Calculated properties

zinc-blende SiGe in F-43m, Mn on Si's site, an ordered alloy, charge -2, spin 5/2, about Td symmetry, nucleus: Si with 4 Ge at 2.37 to 2.41 Å, 3.94 Å from the atom with the most spin, mean of 12 alike; DD-PBE0 on HSE06 geometries; spin-up minus spin-down electron count in the atom's Voronoi cell: 0.019 electrons
a-GaZnO (Ga:Zn = 1:1), O atom (bonded to 2 Ga and 1 Zn; 3.12 Å from the defect) at an O vacancy holding one H (charge +1; as H on metal; the missing O was bonded to 2 Ga and 1 Zn; nearest metals Ga at 1.8 Å, Zn at 2.0 Å, Ga at 3.1 Å, Ga at 3.5 Å and Zn at 3.6 Å); LAK on r2SCAN geometries (remark: such values missed their lab check; a learned potential made the glass); nuclear quadrupole coupling constant C_Q of ¹⁷O: 6.12 MHz
bare GaN(10-10) surface, ordered monolayer of the carboxylic acid C12H24O2 (R-COOH → RCOO* + H*, R = undecyl, H* on a surface anion), 3.04 molecules per nm², 1 per cell; optB88-vdW on rev-vdW-DF2 geometries (remark: not checked against measurements); grafting energy per molecule from the vapour onto the ungrafted surface (favourable when negative): -4.68 eV
a-InGaO (In:Ga = 3:1), In atom (bonded to 5 O; 3.52 Å from the defect) at an O vacancy (charge +2; the missing O was bonded to 3 In and 1 Ga; nearest metals In at 2.1 Å, Ga at 2.4 Å, In at 2.5 Å, In at 2.7 Å and Ga at 3.3 Å); r²SCAN (remark: not checked against measurements; a learned potential made the glass; without the cell's charged background, about 0.2 eV higher per unit of positive charge; with the core hole its sign may differ); initial-state In 1s core-level binding energy shift relative to the In average in the defect-free film: -0.01 eV; initial-state chemical shift of the In 1s XPS binding energy from the same atom's defect-free value: 0.02 eV